{"formula": "O-vacancy defect near the interface of an amorphous HfO2 film on amorphous In2O3", "case": "0.6 Å into the amorphous In2O3 from interface 1, total charge +1, reaction: H in the O vacancy → the vacancy + H on a nearby anion", "xc": "HISS + transition-state theory with a kT/h prefactor", "remark": "one path at one site in one model; an end point may not be fully relaxed; the products have a lower arrangement; not checked against measurements", "log10 of the zero-point-corrected reverse rate per second (at 125 °C)": -2.4, "log10 of the zero-point-corrected reverse rate per second (at 400 °C)": 4.1}
{"formula": "211 MAX phase Ta2AlC", "xc": "PBEsol + Boltzmann transport", "remark": "the same calculation in r2SCAN missed its lab check", "phonon-limited resistivity at 673 K (along a) [μΩ cm]": 24.9, "phonon-limited resistivity at 673 K (along c) [μΩ cm]": 123, "phonon-limited resistivity at 673 K (averaged over directions) [μΩ cm]": 33.9}
{"formula": "amorphous ternary oxide containing indium and zinc in a mole ratio of 1 to 5", "case": "Zn atom (neighbours O at 1.95, 1.99 and 2.01 Å; H at 1.63 Å; nearest metal Zn at 2.81 Å; 1.63 Å from the defect) at an O vacancy holding one H (charge -1; as H on metal; the missing O was bonded to 4 Zn; nearest metals Zn at 1.8 Å, Zn at 1.9 Å, Zn at 2.2 Å, Zn at 2.8 Å and Zn at 3.4 Å)", "xc": "LAK ΔSCF on r²SCAN geometries", "remark": "not checked against measurements; a learned potential made the glass; it may ionize in a larger cell; metals trap two of the electrons, and in HSE06 such forms are almost never as stable as charge +1; without the cell's charged background, about 0.2 eV higher per unit of positive charge", "core-level Zn 2p binding-energy shift (relative to its element's mean in the defect-free film) [eV]": -0.13}
{"formula": "interstitial O at the coincidence interface of tetragonal MoSi2(110) with two sheets of graphene", "case": "one solute per 0.71 nm² of interface, 4:13 surface-cell match, rotation angle 13.9°, graphene under 2.1% and 1.8% in-plane strain", "xc": "RPBE+D4", "remark": "the same calculation in r2SCAN missed its lab check; an idealized interface, with no sites tried inside the graphene", "Rice-Wang change in the work of separation per solute atom (negative if embrittling) (solute on the MoSi2 fracture surface) [eV]": -0.48}